Calculated properties

| compound | symmetry | case | functional | substitution energy E$_{sub}$ [eV] |
|---|---|---|---|---|
| CdZnSSe | Pmm2 | Li$_{\mathrm{Zn}}$ center (site 2 of 3), 1 of 6 replaced | r²SCAN+D4 | 0.47 |